Simulation summary

Within MACE-MPA-0 (machine-learned potential), Mg₂In₂O₅ (magnesium indium oxide) [No. 160] is found to have a C44 of 47.74 GPa, a Poisson's ratio (Voigt–Reuss–Hill average) of 0.342, a longitudinal sound speed in the polycrystalline material of 6.027 km s⁻¹, a vt (polycrystal) of 2.951 km s⁻¹ and a ΘD (elastic) of 415.5 K.
Cd₃ZnTe₄ (cadmium zinc telluride) [No. 156] was studied in Stillinger-Weber (force field), where its C44 equals 17.01 GPa, its Poisson's ratio (Voigt–Reuss–Hill average) equals 0.309, its longitudinal sound speed in the polycrystalline material equals 3.520 km s⁻¹, its vt (polycrystal) equals 1.851 km s⁻¹ and its ΘD (elastic) equals 193.2 K.
LiAgS (lithium silver sulfide) [No. 216] was studied in PBEsol, where its C44 equals 23.88 GPa, its Poisson's ratio (Voigt–Reuss–Hill average) equals 0.337, its longitudinal sound speed in the polycrystalline material equals 4.398 km s⁻¹, its vt (polycrystal) equals 2.182 km s⁻¹ and its ΘD (elastic) equals 283.1 K.
Within PET-OMat-S (machine-learned potential), ScTiNi2 [P4/mmm] is found to have a C44 of 41.35 GPa, a Poisson's ratio (Voigt–Reuss–Hill average) of 0.346, a longitudinal sound speed in the polycrystalline material of 5.501 km s⁻¹, a vt (polycrystal) of 2.671 km s⁻¹ and a ΘD (elastic) of 363.9 K.
CuSnBi [P63mc] was studied in PET-OMAD-S (machine-learned potential), where its C44 equals 17.14 GPa, its Poisson's ratio (Voigt–Reuss–Hill average) equals 0.378, its longitudinal sound speed in the polycrystalline material equals 2.870 km s⁻¹, its vt (polycrystal) equals 1.272 km s⁻¹ and its ΘD (elastic) equals 148.4 K.
Within PET-MAD-S 1.6+D3(BJ) (machine-learned potential), TiSi₄C₅ [No. 119] is found to have a C44 of 123.3 GPa, a Poisson's ratio (Voigt–Reuss–Hill average) of 0.253, a longitudinal sound speed in the polycrystalline material of 10.37 km s⁻¹, a vt (polycrystal) of 5.969 km s⁻¹ and a ΘD (elastic) of 893.9 K.
Within PET-MAD-S 1.6+D3(BJ) (machine-learned potential), Cs₂PbH₄ (cesium lead hydride) [No. 139] is found to have a C44 of 8.93 GPa, a Poisson's ratio (Voigt–Reuss–Hill average) of 0.186, a longitudinal sound speed in the polycrystalline material of 2.635 km s⁻¹, a vt (polycrystal) of 1.637 km s⁻¹ and a ΘD (elastic) of 189.6 K.
Y2ScGaN4 [R3m] was studied in PET-OMAD-S+D3(BJ) (machine-learned potential), where its C44 equals 89.43 GPa, its Poisson's ratio (Voigt–Reuss–Hill average) equals 0.296, its longitudinal sound speed in the polycrystalline material equals 7.114 km s⁻¹, its vt (polycrystal) equals 3.830 km s⁻¹ and its ΘD (elastic) equals 556.9 K.
LaAgCdP₂ (lanthanum silver cadmium phosphide) [No. 156] was studied in PET-OMAD-S (machine-learned potential), where its C44 equals 23.16 GPa, its Poisson's ratio (Voigt–Reuss–Hill average) equals 0.319, its longitudinal sound speed in the polycrystalline material equals 4.229 km s⁻¹, its vt (polycrystal) equals 2.178 km s⁻¹ and its ΘD (elastic) equals 261.1 K.
Within MACE-MPA-0 (machine-learned potential), Tl2Ag2SeTe [P-6m2] is found to have a C44 of 9.27 GPa, a Poisson's ratio (Voigt–Reuss–Hill average) of 0.347, a longitudinal sound speed in the polycrystalline material of 2.365 km s⁻¹, a vt (polycrystal) of 1.143 km s⁻¹ and a ΘD (elastic) of 123.4 K.
Within PET-OMat-S (machine-learned potential), Zr2Sn [P63/mmc] is found to have a C44 of 42.90 GPa, a Poisson's ratio (Voigt–Reuss–Hill average) of 0.289, a longitudinal sound speed in the polycrystalline material of 4.733 km s⁻¹, a vt (polycrystal) of 2.580 km s⁻¹ and a ΘD (elastic) of 304.2 K.
In₂C₃N₆ [No. 155] was studied in PET-MAD-S 1.6 (machine-learned potential), where its C44 equals 16.76 GPa, its highest Γ-point phonon frequency of the simulation cell equals 2096 cm⁻¹, its Poisson's ratio (Voigt–Reuss–Hill average) equals 0.367, its longitudinal sound speed in the polycrystalline material equals 5.508 km s⁻¹, its vt (polycrystal) equals 2.523 km s⁻¹ and its ΘD (elastic) equals 348.5 K.